Simulation summary

With r2SCAN+U, we obtain for Lu₂NiGeO₆ (space group R3̄, #148) an average volume per atom of 10.8 Å³/atom. With r2SCAN, we obtain for Ti₃MoSn₂ (space group Cmmm, #65) a largest sphere-integrated spin magnetic moment of 0.35 μ_B. With r2SCAN, we obtain for MgNiPtIn (space group F-43m) an ε_2^inter(3 eV) of 10 and an ε_2^inter(5 eV) of 6.8. With r2SCAN+rVV10, we obtain for C₁₄H₁₆N₂ (space group P2₁/c, #14) a pressure derivative of the band gap of -73.4 meV/GPa, a calculated ∂E_g/∂(ln V) of 0.94 eV, a calculated rate of change of the minimum vertical gap with the natural logarithm of volume of 0.99 eV and a modulus of hydrostatic compression of 12.8 GPa. Calculations on CsKPdH₂ (space group I4mm, #107) with r2SCAN shifted to the HSE06 gap yield an ordinary refractive index at 589 nm of 3.31 and a n (E ∥ c, λ = 589 nm) of 2.07. Calculations on HfCoNi₂ (space group P4/mmm, #123) with r2SCAN yield a minimum Hf–Co interatomic distance of 2.58 angstrom and a shortest Ni–Ni distance of 2.58 angstrom. With r2SCAN, we obtain for Sc₆AsSe₂S₃ (space group C2/m, #12) a C44 of 76.1 GPa, a C55 of 74.4 GPa, a C66 of 56.7 GPa, a C15 of -23.4 GPa, a C25 of 23.7 GPa and a C35 of 0.1 GPa. Calculations on ZrSeS (space group P3m1, #156) with r2SCAN+rVV10 yield a principal EFG component V_zz at the S site of 0.38 ×10²¹ V/m², a sulfur electric field gradient (EFG) asymmetry parameter of 0.00, a magnitude of e²qQ/h at the S site of 0.633 MHz and a S NQR frequency ν_NQR (highest line) of 0.316 MHz. With r2SCAN, we obtain for K₃HoSi₂O₇ (space group P6₃/mcm, #193) (remark: 4f levels left out) a pressure derivative of the band gap of 27.7 meV/GPa, a calculated ∂E_g/∂(ln V) of -2.72 eV, a calculated rate of change of the minimum vertical gap with the natural logarithm of volume of -2.72 eV and a modulus of hydrostatic compression of 98.3 GPa. With r2SCAN+rVV10, we obtain for Sr5In2Bi6 (space group Pbam) a DOS(E_F) (with SOC) of 0.15 per eV per atom. With r2SCAN, we obtain for Y₅Al (space group P4/mmm, #123) a minimum Y–Al interatomic distance of 3.17 angstrom and a shortest Y–Y distance of 3.54 angstrom. With r2SCAN, we obtain for Sc₆ZnIn (space group P4/mmm, #123) a Zn atomic magnetic moment μ(Zn) of -0.05 μ_B and an In atomic magnetic moment μ(In) of -0.06 μ_B. With r2SCAN, we obtain for LaMg4Ag5 (space group P4/mmm) a plasma energy ħω_p of 5.93 eV, a square root of the mean-square Fermi velocity of 7.57 ×10⁵ m/s, a λ × ρ_0 of 11.5 ×10⁻¹⁶ Ω m², an ω_p,min of 4.70 eV, a maximum Drude plasma frequency of 6.46 eV and a resistivity × MFP along the best axis of 9.87 ×10⁻¹⁶ Ω m². Calculations on Tl₂Cu₃RhF₁₂ (space group C2/m, #12) with r2SCAN yield a heat of formation of -1.87 eV atom⁻¹. With r2SCAN, we obtain for Pt₅Al (space group Cmmm, #65) a DOS at E_F of 0.86 per eV per atom. Calculations on WNi₉Zn₂ (space group P4/mmm, #123) with r2SCAN yield a tungsten 5d occupation number per atom of 5.1, an occupied W 5d band center relative to the Fermi level of -4.00 eV, a nickel 3d occupation number per atom of 8.9, an occupied Ni 3d band center relative to the Fermi level of -2.10 eV, a zinc 3d occupation number per atom of 10 and an occupied Zn 3d band center relative to the Fermi level of -7.27 eV. Calculations on NaLi₂(NH)(NH₂) (space group Pm, #6) with r2SCAN yield a nitrogen 2p occupation number per atom of 4.6, a band center ε_2p − E_VBM of occupied N states of -2.84 eV, a hydrogen 1s occupation number per atom of 0.4 and a band center ε_1s − E_VBM of occupied H states of -6.50 eV. Calculations on La₃CO₂ (space group P3̄m1, #164) with r2SCAN yield a DOS at E_F of 0.24 per eV per atom. Calculations on Pb (space group Fm-3m) with r2SCAN yield a heat of formation of 0.00 eV atom⁻¹. Calculations on CuNi₄InSe₈ (space group F4̄3m, #216) with r2SCAN yield a calculated energy gap E_g in the insulating spin channel of 0.34 eV. With r2SCAN+rVV10, we obtain for CuClF₂ (space group P1̄, #2) a depth of the other spin channel's band edge below the valence band maximum of 0.01 eV and a width of the fully spin-polarized energy window above the CBM of 0.89 eV. Calculations on V₂Pd₉Ga (space group P4/mmm, #123) with r2SCAN yield a magnitude of e²qQ/h at the Ga site of 2.66 MHz and a Ga NQR frequency ν_NQR (highest line) of 1.33 MHz. With r2SCAN+U, we obtain for V₆O₇F₅ (space group P1, #1) a depth of the other spin channel's band edge below the valence band maximum of 2.51 eV and a width of the fully spin-polarized energy window above the CBM of 1.44 eV. With r2SCAN + spin-orbit coupling, we obtain for Ba₄GaSbO₈ (space group Cmmm, #65) a valence-band spin splitting of 0.00 meV, a valence-band spin-splitting constant of 0.00 eV Å, a spin-orbit-induced spin splitting in the conduction band of 0.00 meV and a linear spin-splitting coefficient of the conduction band of 0.00 eV Å.